Simulation summary

Within r²SCAN, the cubic Ba2BiInO6(110) surface (space group Fm-3m, cubic) is found to have a surface formation energy of 1.20 J/m2.

Within r²SCAN, the (112) surface of FePd6Au (space group P4/mmm) is found to have a surface formation energy of 1.48 J/m2.

Within r²SCAN, the cubic NbMnFeAl(311) surface (space group F-43m, cubic) is found to have a surface formation energy of 2.26 J/m2.

Within r²SCAN, the cubic MnCoRhSi(110) surface (space group F-43m, cubic) is found to have a surface formation energy of 2.04 J/m2.

Within r²SCAN, the monoclinic Cs3SiSe3(110) surface (space group C2/m, monoclinic) (remark: may be polar) is found to have a surface formation energy of 0.29 J/m2.

The (10-3) surface of monoclinic LiGaBr4 (lithium tetrabromogallate) (space group P21/c, monoclinic) was studied in r2SCAN+rVV10 (remark: perhaps lowered by a distortion), where its surface formation energy equals 0.17 J/m2.

the rhombohedral TlZn2AuO4(11-20) surface (space group R-3m, rhombohedral) was studied in r²SCAN, where its surface formation energy equals 0.81 J/m2.

Within r²SCAN, the orthorhombic CrMnFeC(110) surface (space group Pna21, orthorhombic) is found to have a surface formation energy of 2.20 J/m2.

Within r²SCAN, the hexagonal Mn3Ir4Ge(10-10) surface (space group P-6m2, hexagonal) is found to have a surface formation energy of 1.78 J/m2.

The (11-26) surface of HfSnF6 (space group R-3) was studied in r²SCAN (remark: perhaps lowered by a distortion), where its surface formation energy equals 0.12 J/m2.

Within r²SCAN, the cubic Ti2Co3RhSn2(221) surface (space group Pn-3m, cubic) is found to have a surface formation energy of 2.16 J/m2.

Within r²SCAN, the (001) surface of Mn4Ir3Al (space group I-4m2) is found to have a surface formation energy of 2.22 J/m2.

The (110) surface of MgAgBi (space group Pnma) was studied in r2SCAN+rVV10, where its surface formation energy equals 0.61 J/m2.

Within r2SCAN+rVV10, the tetragonal Li3In3Sn5(201) surface (space group P-42m, tetragonal) (remark: perhaps lowered by a distortion) is found to have a surface formation energy of 0.71 J/m2.

the cubic Ti2Co3CuAl2(221) surface (space group Pn-3m, cubic) was studied in r²SCAN, where its surface formation energy equals 2.62 J/m2.

the orthorhombic B14Se5(001) surface (space group Cmcm, orthorhombic) was studied in r2SCAN+rVV10, where its surface formation energy equals 0.87 J/m2.

The (103) surface of Th2Se3 (space group P42/nmc) was studied in r²SCAN, where its surface formation energy equals 0.62 J/m2.

the rhombohedral BaSrVWO6(01-15) surface (space group R-3, rhombohedral) was studied in r²SCAN (remark: may be polar), where its surface formation energy equals 1.04 J/m2.

The (20-23) surface of hexagonal VN (vanadium nitride) (space group P63/mmc, hexagonal) was studied in r²SCAN, where its surface formation energy equals 2.58 J/m2.

Within r²SCAN, the (010) surface of orthorhombic AlOF (aluminum oxyfluoride) (space group Pnma, orthorhombic) is found to have a surface formation energy of 0.47 J/m2.

the orthorhombic SmGdCrNiSi4(010) surface (space group Pmmn, orthorhombic) was studied in r²SCAN, where its surface formation energy equals 1.47 J/m2.

Within r²SCAN, the monoclinic La2TiVO6(100) surface (space group C2/m, monoclinic) (remark: may be polar) is found to have a surface formation energy of 1.50 J/m2.

Within r2SCAN+rVV10, the monoclinic Na4CdO3(21-1) surface (space group P21/c, monoclinic) is found to have a surface formation energy of 0.60 J/m2.

Within r²SCAN, the orthorhombic Li2AgVO4(120) surface (space group Pmn21, orthorhombic) is found to have a surface formation energy of 0.49 J/m2.

Within r²SCAN, the orthorhombic Ti4MnGaAl2(100) surface (space group Pmmm, orthorhombic) is found to have a surface formation energy of 1.95 J/m2.

the cubic ZrNi4Ag(211) surface (space group F-43m, cubic) (NM calculation) was studied in r²SCAN, where its surface formation energy equals 2.37 J/m2.

Within r²SCAN, the (110) surface of tetragonal Cr2B (dichromium boride) (space group I4/mcm, tetragonal) (NM calculation) is found to have a surface formation energy of 4.12 J/m2.

Within r²SCAN, the cubic Ca2MnAl3(100) surface (space group P4332, cubic) is found to have a surface formation energy of 1.07 J/m2.

The (10-10) surface of α-MnTe (space group P63/mmc) was studied in r2SCAN+rVV10, where its surface formation energy equals 0.61 J/m2.

the trigonal Mg3Mn2Ge2Te7(11-21) surface (space group P3m1, trigonal) was studied in r²SCAN, where its surface formation energy equals 0.35 J/m2.

Within r2SCAN+rVV10, the tetragonal Cs4VS4(110) surface (space group P42/nmc, tetragonal) is found to have a surface formation energy of 0.18 J/m2.

The (001) surface of Fe5B3 (space group I4/mcm) was studied in r²SCAN, where its surface formation energy equals 2.56 J/m2.